| Crystal | Symmetry | Functional | Result |
|---|---|---|---|
| NaHgUBr6 | No. 163 | r²SCAN+rVV10 | modulus of the U atomic spin moment with SO coupling 1.32 Bohr magnetons |
| Nb4MnPt5 | No. 123 | r²SCAN | modulus of the Mn atomic spin moment with SO coupling 4.04 Bohr magnetons |
| CaPtSbO6 | No. 163 | r²SCAN | modulus of the Pt atomic spin moment with SO coupling 0.21 Bohr magnetons; total spin magnetic moment with spin-orbit coupling 0.76 μB per formula unit |
| LiCeIrH6 | No. 216 | r²SCAN | modulus of the Ce atomic spin moment with SO coupling 1.07 Bohr magnetons |
| BaMnNpO5 | No. 15 | r²SCAN+U | modulus of the Mn atomic spin moment with SO coupling 3.96 Bohr magnetons; modulus of the Np atomic spin moment with SO coupling 1.09 Bohr magnetons; total spin magnetic moment with spin-orbit coupling 5.94 μB per formula unit |
| NiCoTeO6 | No. 102 | r²SCAN+U | modulus of the Ni atomic spin moment with SO coupling 1.53 Bohr magnetons; modulus of the Co atomic spin moment with SO coupling 1.45 Bohr magnetons; total spin magnetic moment with spin-orbit coupling 3.00 μB per formula unit |
| Fr2LiPuI6 | Fm-3m | r²SCAN+rVV10 | modulus of the Pu atomic spin moment with SO coupling 4.73 Bohr magnetons |
| La8FeSn2 | No. 12 | r²SCAN | modulus of the Fe atomic spin moment with SO coupling 1.56 Bohr magnetons; total spin magnetic moment with spin-orbit coupling 1.58 μB per formula unit |
| UTa2OS6Cl6 | No. 2 | r²SCAN+rVV10 | modulus of the U atomic spin moment with SO coupling 1.61 Bohr magnetons; total spin magnetic moment with spin-orbit coupling 1.90 μB per formula unit |
| Mn5Ir | No. 12 | r²SCAN | modulus of the Ir atomic spin moment with SO coupling 0.17 Bohr magnetons |
| Na4NpO4 | No. 12 | r²SCAN | modulus of the Np atomic spin moment with SO coupling 2.40 Bohr magnetons |
| MnPd15Sb4 | No. 123 | r²SCAN | modulus of the Mn atomic spin moment with SO coupling 4.28 Bohr magnetons; total spin magnetic moment with spin-orbit coupling 4.89 μB per formula unit |